Calculated properties

| Formula | Symmetry | Case | Method | Remark | Result |
|---|---|---|---|---|---|
| w-boron nitride | No. 186 | Ti atom occupying a B lattice site (Ti_B), 1 in 24 | WC | doubtful: it includes the strain energy of another functional's geometry | energy of substitution 5.5 eV |
| Mo3B2 | P4/mbm | neutral Mo vacancy (6-fold site), 30-atom cell | DFT (PBE) | - | electronic DOS in a window of about ±0.4 eV centered on the Fermi energy 0.513 states/eV per atom |